Calculated properties

Q: What does transition-state theory on rev-vdW-DF2//r2SCAN+rVV10 (no better than guessing on published processes) give for the initial uptake of MoCl5 after the inhibitor benzaldehyde (100 Pa; a full layer wherever it stays) on clean Mo(110) vs. a-Si3N4 bearing 4.3 NH2/nm² and 4.3 NH/nm² (p_precursor = 10 Pa) (remark: this method missed its lab check on sticking probabilities; first steps on ideal surfaces, not a film's selectivity; one patch of a glass that a learned potential made; the limits are for a further step that takes 1 s or no time; the slab has a lower form; this approach missed its lab check on selectivity; uptake on Mo(110) may be too high; uptake on Si3N4 may be too high)?
A: The lower limit of log10 of the uptake rate on Mo(110) over that on Si3N4 (550 °C) is 0.4 and the upper limit of log10 of the uptake rate on Mo(110) over that on Si3N4 (550 °C) is 1.4.